Calculated properties

optB88-vdW on rev-vdW-DF2 geometries predicts that an ordered monolayer of the amine C6H7N (R-NH2 → RNH2*, R = phenyl) on bare Pd(111) (remark: not checked against measurements; r2SCAN+rVV10's magnetism here may be an artefact; a small difference, which magnifies errors; at one density or more, not every molecule is bonded to the surface; at one density or more, without spin, though the layer may be magnetic) has a differential reaction energy per molecule from 4.36 to 5.09 molecules/nm² (negative = favorable) of -0.4 eV.

PBE0-D3(BJ)/SMD//B3LYP-D4 gives AcOOH-mediated oxidation of the silicon model compound Si(OH)3–SiF3 at its Si–Si bond in water (3 more waters included explicitly, 1 mol dm⁻³ etchant, oxidation proceeds stepwise) (remark: this method missed its lab check; the change with temperature is unreliable) a per-bond log10 TST rate (rate in s⁻¹) for 1 M etchant at T = 80 °C of 8.1.

RPBE//rev-vdW-DF2 gives the SiH2Cl2* → SiHCl2* + H* elementary reaction on Si-terminated IrSi ((011) facet, axes b < a < c) with an F precoverage of 5.1 per nm² (slab cell with a surface area of 1.57 nm²) a reverse activation barrier from the separately adsorbed products of 0.97 eV.

r2SCAN+rVV10 predicts that the band of the antisymmetric Ir-O stretch of O bonded to three Ir (2 modes per cell) at the reacting site after the step RuO4 → RuO3* + O* on bare Ir(111) (1.0 nm² cell) (remark: such values missed their lab check in r2SCAN+rVV10; the product may have lower forms) has an intensity-weighted harmonic frequency ΣI_iω_i/ΣI_i of 375 cm⁻¹.

RPBE//rev-vdW-DF2 predicts that the reaction Si2H6* + Cl* → SiH3SiH2* + HCl* on Ni/Si-terminated NiSi(111) precovered with 6.9 Cl per nm² (1.16 nm² cell) (remark: the layer rearranges into a higher form than its reference, and a lower one may exist; the surface itself rearranges) has an activation energy E_a (reference: reactants adsorbed separately) of 1.38 eV.

r²SCAN predicts that an O atom (bonded to 3 Ga; 2.84 Å from the defect) (the lower in shift of 2 such) at an O vacancy with two H 3.9 and 4.1 Å away (charge 0; as two H on metals; the missing O was bonded to 3 Ga; the metals nearest to the vacant site are Ga at 2.1 Å, Ga at 2.1 Å, Ga at 2.8 Å, Ga at 2.9 Å and Ga at 2.9 Å) in amorphous indium gallium oxide with an atomic In:Ga ratio of 1:5 (remark: not checked against measurements; a learned potential made the glass; includes a lasting rearrangement of the glass; with the core hole its sign may differ) has an initial-state contribution to the O 1s binding energy shift from the average over O atoms in the defect-free film of -0.05 eV and an initial-state oxygen 1s core-electron binding energy minus that of the same atom without the defect of -0.60 eV.

G0W0@ωB97X-D3(BJ)//ωB97X-D3(BJ) predicts that gaseous SnCl4(NMe3) (name: tetrachloro(trimethylamine)tin) has a binding energy of the occupied level numbered 1 from the HOMO, degenerate sets counted once of 10.9 eV.

HSE06 on r2SCAN geometries gives an O atom (bonded to 3 Ga; 2.88 Å from the defect) at interstitial H (charge -1; as a hydroxyl; nearest metals Ga at 2.3 Å, Ga at 2.4 Å, Ga at 2.6 Å, Ga at 3.0 Å and In at 3.3 Å) in amorphous indium gallium oxide with an atomic In:Ga ratio of 1:2 (remark: such values missed their lab check; a learned potential made the glass; metals trap two of the electrons, and in HSE06 such forms are almost never as stable as charge +1) an oxygen-17 quadrupolar coupling C_Q of 5.38 MHz.

RPBE on rescaled r2SCAN geometries predicts that a single He atom inserted into amorphous Ti35Si22N43 (in one cell, at the most stable site, with nearby atoms N 2.47, Ti 2.49, N 2.58, N 2.60, N 2.66, Si 2.69, Si 2.75, N 2.76, N 2.76, Si 2.78, Ti 2.90, Ti 2.97, Ti 3.10, Ti 3.14 Å away, without zero-point energy) (remark: not checked against measurements; a learned potential made the glass) has a solution energy at the most stable site per atom, relative to He gas of 0.69 eV.

PBEsol predicts that N_i at the Σ5 (310)[001] STGB in fcc Cu (1 N per 0.20 nm² of GB, tension ⊥ GB, 0 K, fixed lateral cell, 40-site bicrystal, min. lateral size 3.6 Å, GB–GB distance 12 Å) (remark: not checked against measurements; usually a few % past an instability) has an ideal tensile strength (maximum normal stress) of 14.4 GPa.

HSE06 gives the (Zn_Al + Ti_Al) complex in wurtzite aluminium nitride (charge -1, spin 1/2, about Cs symmetry, nucleus: Al with 4 N at 1.85 to 1.90 Å, 3.19 Å from the atom with the most spin, mean of 2 alike) (remark: the isotropic part lacks core polarization) an isotropic ²⁷Al HFCC of 11.3 MHz and a ²⁷Al anisotropic hyperfine constant b (A∥ = a + 2b) of 0.96 MHz.

r²SCAN predicts that O vacancy with added N near the amorphous HfO2/amorphous InGa3Zn2O8 interface (5.8 Å from interface 1 on the amorphous HfO2 side) (remark: one site in one model; a lower structure may be missing; includes a wider rearrangement of the stack; not checked against measurements) has an E_b(N) at E_F = E_V of a-InGa3Zn2O8 (vs. free N atom, E_b > 0 means bound) of 5.98 eV and an energy released on binding a free N atom, with the Fermi level at mid-gap of amorphous InGa3Zn2O8 of 3.42 eV.

r2SCAN ΔSCF on HSE06 geometries gives a Si atom (bonded to 2 Si at 2.36 to 2.37 Å and 1 Ge at 2.56 Å; 2.0 Å from the defect's centre; 0.8 Å into the Si from the interface) at a Ge vacancy (charge 0; 0.7 Å into the Si0.5Ge0.5 from the interface) in a stack of commensurately grown Si0.5Ge0.5 on the (001) surface of silicon (remark: atoms' shifts narrowly missed their lab check; one small model of the interface; includes a wider rearrangement of the stack; atoms move off their sites; the frozen core made Si's shifts 12% too large in test molecules) a ΔE_B(Si 2p) relative to the same atom in the defect-free system of -0.11 eV.

PBE0-D3(BJ)//ωB97X-D3(BJ) gives the entrance-channel complex of gas-phase protonolysis, Ti(CH3CH(CH3)O)4 + HCOOH → Ti(CH3CH(CH3)O)3(HCOO) + CH3CH(CH3)OH (spin-zero state) (remark: not checked against measurements) a H_rel (298 K, separated reactants as zero) of -63.4 kJ mol⁻¹.

ωB97M-V//ωB97X-D3(BJ) predicts that the gas-phase formation of Ti(CH3O)2I2 and HI from Ti(CH3O)I3 and CH3OH by protonolysis (remark: this method missed its lab check on activation energies) has an activation enthalpy at 298 K relative to the separated reactants on the singlet surface of 7.5 kJ mol⁻¹.

r2SCAN-D4/SMD//B3LYP-D4 predicts that Si–Ge bond cleavage in Si(GeH3)2(OH)-GeH3 (SiGe cluster model) by HF2⁻ and NH4⁺ in aqueous solution (extra explicit H2O: 3, etchant: 1 mol/L, preassociated, mechanism: associative) (remark: this method missed its lab check) has a Gibbs free energy of the reactant complex relative to the separated reactants at 25 °C of 14.7 kJ mol⁻¹, a first transition-state free energy referenced to the reactants at infinite separation (silicon–fluorine bond formation, 25 °C) of 54.2 kJ mol⁻¹, a G(first intermediate, adduct) − G(separated reactants) at 25 °C of 38.4 kJ mol⁻¹, a free energy of intermediate 2, with the bond cleaved and a new group on the centre, relative to the isolated reactants at 25 °C of 44.5 kJ mol⁻¹, a G(TS3, 2 H transfers) − ΣG(isolated reactants) at 25 °C of 40.1 kJ mol⁻¹ and a free energy of the product complex with respect to the isolated reactants at 25 °C of -63.2 kJ mol⁻¹.

LDA gives Mg,Ta-codoped polar orthorhombic ZrO2 (Pca2₁) with 3.12% Mg and 6.25% Ta on the cation sites (0 GPa, one Zr29Ta2MgO64 quasirandom supercell, lowest of the unconstrained ferroelectric switching paths found, 32 formula units) (remark: not checked against measurements) a polarization switching barrier of 31.8 meV per formula unit.

PBEsol gives barium metatitanate [No. 99] (tetragonal perovskite, [111] uniaxial tensile stress, remaining stresses relaxed to zero) (remark: in r2SCAN the structure is unstable, or nearly so, even before it's strained) a σ_true at 1% tensile strain of 1.49 GPa, a σ_true at 1.75% tensile strain of 3.14 GPa, a σ_true at 2.5% tensile strain of 4.63 GPa, a σ_true at 5% tensile strain of 8.77 GPa, a σ_true at 7.5% tensile strain of 11.7 GPa and a σ_true at 10% tensile strain of 13.5 GPa.

B3LYP-D4/C-PCM gives the second transition state in the aqueous oxidation of the Ge-Ge bond of Ge(OH)3-GeH3 (a cluster model of germanium) by peracetic acid with HF (3 further explicit waters, etchant at 1 mol/L, its parts already together, multistep oxidation; at this point: 3 H transfers) a d(Ge–Ge) for the bond to the leaving group of 2.439 Å and an abs(ν_imag) of 568 cm⁻¹.

r²SCAN gives silicon(IV) oxide [No. 136] (rutile-type, [100] uniaxial tension, all other stress components relaxed) (remark: past the first instability in r2SCAN) a lateral strain in the [010] direction at 12.5% elongation of -2.5 %, a lateral strain in the [010] direction at 15% elongation of -2.4 %, a lateral strain in the [010] direction at 17.5% elongation of -2.3 %, a lateral strain in the [010] direction at 20% elongation of -2.0 %, a lateral strain in the [010] direction at 22.5% elongation of -1.7 % and a lateral strain in the [010] direction at 25% elongation of -1.3 %.

LAK on r2SCAN geometries predicts that an O atom (bonded to 1 Ga and 3 Zn; 3.82 Å from the defect) at an O vacancy (charge +2; the missing O was bonded to 1 Ga and 2 Zn; nearest metals Zn at 1.9 Å, Ga at 2.4 Å, Zn at 2.4 Å, Ga at 2.7 Å and Zn at 2.8 Å) in amorphous Ga-Zn oxide (Ga:Zn = 1:1) (remark: such values missed their lab check; a learned potential made the glass) has an oxygen-17 quadrupolar coupling C_Q of -2.75 MHz.

r2SCAN with a full core hole predicts that an O atom (neighbours Ga at 1.84 Å (which has 4 O), Zn at 1.84 Å (3 O), Ga at 1.87 Å (4 O); 3.2 Å from the defect) at an O vacancy (charge +2; the missing O was bonded to 2 Ga and 1 Zn; nearest metals Ga at 1.8 Å, Zn at 1.9 Å, Ga at 2.7 Å, In at 3.1 Å and Zn at 3.1 Å) in amorphous mixed oxide of indium, gallium and zinc in the atomic proportions 1:3:6 (convolved with a 1 eV broadening function, energies calibrated on the observed peak of ZnO) (remark: not checked against measurements; a learned potential made the glass) has an oxygen K-edge photoabsorption cross section at peak 1 of 4 of 1.00 Mb, a cross section at the 2nd of 4 maxima in the O K-edge NEXAFS of 0.97 Mb, an absolute height of the 3rd of 4 oxygen K-edge absorption peaks of 0.59 Mb and an O K-edge XAS intensity at the top of peak 4 of 4 (as a cross section) of 0.50 Mb.

LC-ωPBE-D3(BJ)/SMD//B3LYP-D4 predicts that the aqueous reaction H3PO4 + In(OH)2(NHInCl2(H2O))(H2O) → P(O)(OH)2(OInCl2(H2O)) + In(OH)2(NH2)(H2O) (solutes in molecular (undissociated) form, 1 M in pure water, implicit solvation only) (remark: checked against only a few measurements) has a reaction Gibbs energy Δ_rG at 25 °C of -29.2 kJ mol⁻¹.

DD-PBE0 on r2SCAN geometries gives a single interstitial Mn atom in a-Si3N4 (ground-state site in each structural model, averaged over models) (remark: not checked against measurements; a learned potential made the glass; the guest binds to a flaw of the glass in some cells; charge or spin leaves the guest in some cells) a triple donor level (2+/3+) above E_v of 0.31 eV.

r2SCAN ΔSCF on r2SCAN+rVV10 geometries predicts that a C atom (bonded to 2 H, O and C) of intact adsorbed BuOH on hydroxylated monoclinic ZrO2(-111), with 4.5 bridging OH per nm² (coverage 0.75 per nm²) (remark: its lab check passed, but had no case like this; a bond of the surface opens) has a C 1s core-level binding energy (CLBE, from the surface's pre-adsorption vacuum level, aligned to one measured peak) of 291.11 eV.

r2SCAN+rVV10 gives the band of the twist of CH2 bonded to C and Si (mixed with the rock of CH3 bonded to C; the lower in wavenumber of 2 such; one mode per cell) at the reacting site after the step O-H* + Si(nPr)Cl3 → O-Si(nPr)Cl2* + HCl on hydroxylated m-HfO2(-111) surface (OH coverage: 2.3 nm⁻² terminal, 2.3 nm⁻² bridging) (1.3 nm² per periodic cell) (remark: not checked against measurements; the product may have lower forms) a surface-normal component of the infrared intensity per cell of 0.1 km/mol.

r2SCAN+rVV10 with PBEsol's Born charges and ε∞ predicts that perovskite SrZrO3 with 2 In for Zr and 1 O vacancy in 8 formula units (lowest arrangement found, stress-free, space group Pm, pseudocubic axes a ≤ b ≤ c, single domain at 0 K and fixed strain) (remark: not checked against measurements) has a dielectric constant along a between fields of ±1 MV/cm of 30.5, a polarization change ΔP along a under an applied field of 1 MV/cm of 2.62 μC/cm² and an energy storage density (ESD) for a field of 1 MV/cm parallel to a of 1.30 J/cm³.

LDA on r2SCAN+rVV10 geometries predicts that a Pca2_1 Hf0.5Zr0.5O2 (010) slab in vacuum (6 cation layers) (polar axis c, Hf and Zr in alternate planes, 2×1 cell, bare, doped with 1 Ti for Hf per 53 Å² cell, dopants in the outermost cation layer) (remark: not checked against measurements) has a dopant solution energy (rutile TiO2 consumed, monoclinic HfO2 formed) of -0.579 eV per Ti and a doping-induced shift of the dopant-side vacuum level relative to the far-side vacuum level of -0.17 eV.

r2SCAN+rVV10//rev-vdW-DF2 gives the reaction Sc(acac)3* → Sc(CH3C(O)CHC(CH2)O)(acac)2* + H* on Al/Sc-terminated Al3Sc(111) precovered with 10.3 Sc per nm² (2.03 nm² cell, acac: acetylacetonate) (remark: the same calculation in rev-vdW-DF2 missed its lab check on clean surfaces' barriers; the surface itself rearranges) an E_TS relative to the gas-phase reactant of -11.53 eV.

G0W0@ωB97X-D3(BJ)//ωB97X-D3(BJ) predicts that gaseous SiHMe2Cl (name: chlorodimethylsilane) has a binding energy of the occupied level numbered 7 from the HOMO, degenerate sets counted once of 17.0 eV.

PBEsol on r2SCAN geometries predicts that vacancy-mediated migration of Sb in AlCTi2 [No. 194] (substituting for Al, as a complex with a vacant Al site) (remark: the same calculation in r2SCAN missed its lab check; diffusion in real samples may be far faster) has an activation energy for diffusion including the vacancy formation energy relative to bulk aluminum of 3.71 eV.

r²SCAN gives Na on Pd's site in Pd2Si [P-62m] (the lowest of the inequivalent sites, rich limits set by the pure elements or spontaneous vacancies, ignoring other compounds) (remark: not checked against measurements) a solution energy of Na under Pd-rich conditions, relative to bulk Na of 0.89 eV and a solution energy of Na under Si-rich conditions, relative to bulk Na of -0.15 eV.